Simulation summary

NiSi (Pmmn), (001) surface, 18.7 Å film by PET-OMAD-S (machine-learned potential) → surface energy 1.9 J/m2
Ru2GeSi(100) (No. 4), t_film = 9.6 Å by SevenNet-l3i5 (machine-learned potential) → surface energy 1.5 J/m2
rutile iridium oxide(110), t_film = 9.6 Å by r2SCAN meta-GGA → surface energy 1.8 J/m2
cinnabar-type cadmium telluride(10-10), t_film = 17.0 Å by r2SCAN meta-GGA (remark: doubtful: it includes the strain energy of another functional's geometry) → surface energy 0.5 J/m2
TiNiSi2 (Pmn21), (100) surface, 5.7 Å film by PET-OMat-S (machine-learned potential) → surface energy 1.4 J/m2
β-silicon nitride(0001), t_film = 4.4 Å by r2SCAN+D3(BJ) → surface energy 3.4 J/m2 [expt.: Si3N4 (phase not stated): mean surface energy = 1.8 J/m² (clean powder surface)]
NbW2Mo3(010) (No. 35), t_film = 9.0 Å by r2SCAN meta-GGA (remark: doubtful: it includes the strain energy of another functional's geometry) → surface energy 3.1 J/m2
Ta3Ge2Si4(001) (No. 5), t_film = 20.0 Å by DFT (PBE) → surface energy 2.0 J/m2
Ga3Al2As3Sb2(11-20) (No. 160), t_film = 6.2 Å by PBE+D3(BJ) (remark: doubtful: it includes the strain energy of another functional's geometry) → surface energy 0.8 J/m2
Li2Ag(11-20) (No. 160), t_film = 7.4 Å by MACE-MPA-0 (machine-learned potential) → surface energy 0.6 J/m2
zinc-blende CdSe (F-43m), (110) surface, 8.8 Å film by DFT (PBE) → surface energy 0.3 J/m2
Sc2O3 (scandia) (No. 12), (100) face, t_film = 22.5 Å by r2SCAN meta-GGA → surface energy 1.2 J/m2
NiCuAl2 (P4/mmm), (110) surface, 8.3 Å film by DFT (PBE) → surface energy 1.3 J/m2
LiBeAs(100) (No. 129), t_film = 5.6 Å by AM05 (remark: doubtful: it includes the strain energy of another functional's geometry) → surface energy 0.9 J/m2
Pd (palladium) (No. 225), (001) face, t_film = 17.4 Å by PW91 (remark: doubtful: it includes the strain energy of another functional's geometry) → surface energy 1.5 J/m2 [expt.: Pd (fcc, Fm-3m): mean surface energy = 2.1 J/m²]
Ag2PdSn (P3m1), (11-20) surface, 9.2 Å film by DFT (PBEsol) → surface energy 0.8 J/m2